Simulation summary

| Formula | Symmetry | Case | Functional | Remark | Result |
|---|---|---|---|---|---|
| barium zincate | P3121 | Zn_i | r²SCAN with HSE06 band edges | further charges may be stable | (+2/0) thermodynamic transition level above the valence band edge 2.90 eV; (+2/0) thermodynamic transition level below the conduction band edge 1.03 eV |
| MgNi2O4 | I41/a | (110) surface, ending in half a plane of Mg over O, from the bulk band edges | r²SCAN | - | ionization energy 5.13 eV |